With DFT-PBEsol, we obtain for Pb4SnSTe4 (space group I4/mmm) ([001] axis strained uniaxially by -0.8%) an average volume per atom of 31.5 Å3/atom.

With r2SCANh, we obtain for HfZr3Se12 (space group Cm) ([010] axis strained uniaxially by -1.5%) a theoretical band gap of 1.06 eV.

Calculations on YOBr (space group P4/nmm) with HSE06+D3 yield a theoretical minimum direct energy gap of 5.824 eV and an orientationally averaged effective hole mass (harmonic average) of 0.927 m0.

With r2SCAN+rVV10, we obtain for Sr4ZnCdPb4O2S12 (space group P-4) a theoretical band gap of 1.17 eV.